Compound; Symmetry; System; Functional; Remark; top zone-centre optical mode [cm⁻¹]
orthorhombic TiTe3Se; Ama2, #40; -; SevenNet-l3i5 (machine-learned potential); without LO-TO splitting; 223
Nb8Re; I4/mmm; -; GFN1-xTB (tight binding); without LO-TO splitting; 182
rhombohedral CdPbSSe; R3m, #160; keeping the MgPbSSe lattice; GGA-PBEsol; without LO-TO splitting; 217
orthorhombic ordered Hf1.5Ti0.5Fe; Amm2, #38; -; PET-OMat-S (machine-learned potential); without LO-TO splitting; 235